Calculated properties

Compound; Symmetry; Case; Method; Remark; Result
N occupying the oxygen site in underdense a-InGaZnO4 (ρ = 4.75 g cm⁻³); -; O site, original bond lengths 1.81 Å (Ga), 2.05 Å (In), 2.21 Å (In); hybrid DFT (HSE06); "a learned potential made the glass; not checked against measurements, and a related check on crystals missed; a single hole may be bound too weakly; one site in one model; may include the glass's own relaxation"; defect correlation energy U_eff 0.70 eV
alpha-quartz SiO2; P3221; interstitial H next to interstitial H, charge 0, C2 symmetry, local vibrational mode: the only one, mainly a stretch of H-H; DFT (r2SCAN); -; "fraction of the mode's kinetic energy on the other of the two defect H atoms 0.50; kinetic energy distribution (KED) fraction for one of the two H atoms in the defect 0.50; angle of the mode eigenvector to the crystallographic c axis at the second of the defect's two hydrogen atoms 89 deg"